DFT results

| Crystal | Case | Theory | Remark | Result |
|---|---|---|---|---|
| amorphous InGaZnO<sub>4</sub> | O atom (neighbours Ga at 1.84 Å (which has 4 O), Ga at 1.84 Å (4 O), Zn at 2.03 Å (4 O); 3.77 Å from the defect) at an O vacancy (charge 0; the missing O was bonded to 1 In and 2 Ga; nearest metals Ga at 1.9 Å, In at 2.2 Å, Ga at 3.0 Å, In at 3.0 Å and Zn at 3.5 Å) | r²SCAN ΔSCF | not checked against measurements; a learned potential made the glass; includes a lasting rearrangement of the glass | core-level O 1s binding-energy shift (relative to its element's mean in the defect-free film) 0.24 eV |
| P21/c HfO<sub>2</sub> with 3.12% of the cations replaced by Sr, charge-balanced by O vacancies at 1.56% site concentration | cell and ions relaxed to zero stress, single Hf<sub>31</sub>SrO<sub>63</sub> SQS cell | PBEsol | - | mean static permittivity (at fixed strain) 18.4; lowest principal static permittivity (at fixed strain) 15.3; middle principal static permittivity (at fixed strain) 19.2; highest principal static permittivity (at fixed strain) 20.6 |
| CH<sub>3</sub>NCH* on Co/Si-terminated CoSi(100) | - | rev-vdW-DF2 | - | net Bader charge on the adsorbate -0.62 e; work function change on adsorption (one adsorbate per 1.17 nm²) -0.63 eV; highest harmonic wavenumber of the adsorbate 3016 cm-1 |
| HfO<sub>2</sub>(-111) (monoclinic, hydroxylated, 2.3 terminal OH nm⁻² + 2.3 bridging OH nm⁻²) | surface O atom (bonded to H and Hf, and to Hf of the adsorbate; level with the adsorbate-free surface's top heavy atom) beside intact adsorbed Hf(NMe2)4, adsorbed at an areal density of 0.76/nm² | HSE06 ΔSCF on r²SCAN+rVV10 geometries | its lab check passed, but had no case like this; at best metastable, as a reacted form is lower | core-level O 1s binding energy (from the vacuum level of the adsorbate-free surface, calibrated to one measured line) 536.94 eV; core-level O 1s binding-energy shift (relative to the substrate's own line) 1.74 eV |
| α-cristobalite SiO<sub>2</sub>(101) surface with 4.9 single silanol groups per nm² | adsorbed product of the step B-O-H* + HfCl4 → B-O-HfCl3* + HCl (earlier: BCl3 binds at O-H and loses Cl as HCl, then H2O replaces the grafted group's Cl with OH, releasing HCl (twice)), adsorbed at an areal density of 0.61/nm² | r²SCAN on r²SCAN+rVV10 geometries | the product may have lower forms | shift of the vacuum level by the adsorbate (relative to the adsorbate-free surface) 0.66 eV |
| formation of [MoO<sub>3</sub>F<sub>2</sub>(H<sub>2</sub>O)]²⁻ from [MoO<sub>3</sub>F(OH)(H<sub>2</sub>O)]²⁻ and HF in aqueous solution with release of H<sub>2</sub>O | - | r²SCAN-D4/SMD//B3LYP-D4 with 12 explicit outer waters | not checked against measurements, and ωB97M-V/SMD's mean absolute error on binding constants is 1.8 log units | log10 of the equilibrium constant at 25 °C 6.3 |
| gaseous V(NEtMe)2⁺ | cation of: bis(ethylmethylamido)vanadium | ωB97M-V//ωB97X-D3(BJ) | - | ground-state spin multiplicity 3 |
| Si | Ta substitutional (Ta<sub>Si</sub>), spin magnetic moments of 1 and 2 μB in charge states 0 and -1, respectively | r2SCAN | from an extrapolated curve; such barriers missed their lab check, and real ones can be far lower | classical capture barrier from the configuration-coordinate curves (hole capture at charge -1) 2.18 eV |
| pristine TiN(100) | reaction benzaldehyde → C7H6O* (in which its C bonds to the surface's N), A = 1.16 nm² per cell | optB88-vdW//r²SCAN+rVV10 | not checked against measurements | reaction energy (from the separated reactants to the adsorbed products) -1.21 eV |
| gaseous RhCl(PF3)2 | name: chlorobis(trifluorophosphine)rhodium | ωB97M-V//ωB97X-D3(BJ) | - | Rh 4d share of the orbital emptied by vertical ionization 79 %; Rh 5s share of the orbital emptied by vertical ionization 10 %; Cl 3p share of the orbital emptied by vertical ionization 4 %; root-mean-square radius of the orbital emptied by vertical ionization 1.3 Å |
| Ir(111)-(2×2) with 0.25 ML of O in fcc sites | C atom (bonded to O and 2 C) of intact adsorbed hexafluoroacetylacetone (enol), adsorbed at an areal density of 0.98/nm² | r²SCAN+rVV10 | a bond of the surface opens | bond length C-O 1.24 Å; shortest bond length C-C 1.47 Å; longest bond length C-C 1.55 Å; height above the adsorbate-free surface's top heavy atom 1.4 Å |
| organosilicate glass (SiCOH) with two methyl groups to three Si (modelled as Si27C18O45H54) | reaction Si-CH3 + NH3 → Si-NH2 + CH4 of one molecule with one Si-CH3 bond, at one 1.83 Å bond picked for a low product, with the attacked Si bonded to 3 O and 1 C, and the leaving C to 3 H and 1 Si at angles of 110°, 111° and 113° to the bond, in the product | r²SCAN+rVV10 | the glass is a bond-switching model | distance from the attacked Si to the molecule's N 1.68 Å |
| inward diffusion of F at the Al-terminated γ-TiAl(110) surface | indices of the four-atom cell, 1.5 F atoms/nm², from its most stable site up to 2.15 Å deep to that 2.15 to 5 Å deep | RPBE + harmonic transition-state theory on rescaled rev-vdW-DF2 geometries and vibrations | not checked against measurements | log10 of the rate constant in s⁻¹ (200 °C) 7.3; log10 of the rate constant in s⁻¹ (300 °C) 8.2; log10 of the rate constant in s⁻¹ (400 °C) 8.9 |
| gas-phase ligand exchange Ru(EtCp)(dmpd) + AlH3 → RuH(dmpd) + AlH2(EtCp) | dmpd: 2,4-dimethylpentadienyl | PW6B95-D3(BJ)//ωB97X-D3(BJ) | not checked against measurements | reaction enthalpy at 298 K 205.6 kJ/mol |
| second saddle point on the pathway for aqueous-phase Si–N cleavage by H<sub>3</sub>PO<sub>4</sub> in a Si(NH<sub>2</sub>)(OH)<sub>2</sub>–NHSiH<sub>3</sub> cluster representing silicon nitride | 3 further explicit waters, etchant at 1 mol/L, associative path; at this point: H transfer | ωB97M-V/SMD//B3LYP-D4 | - | Si-N Wiberg bond order (bond to the leaving group) 0.61; intrinsic atomic orbital charge on the central Si 1.82 e; intrinsic atomic orbital charge on the leaving N -1.07 e |
| gas-phase reaction Al(CH3CH(CH2)CH3)2(Me-amd) → Al(CH3NC(CH2)NCH3)(CH3CH(CH2)CH3) + CH3CH(CH3)CH3 | Me-amd: N,N'-dimethylacetamidinate | rev-vdW-DF2//PBE0-D3(BJ) | not checked against measurements | reaction enthalpy at 298 K 121.2 kJ/mol |